Crystal & Theory & Remark & Surface reaction energy ΔE, each adsorbate in its own cell [eV] \\
\hline
Rh(211): H$_{2}$* → 2 H* & optB88-vdW//rev-vdW-DF2 & not checked against measurements & -0.52 \\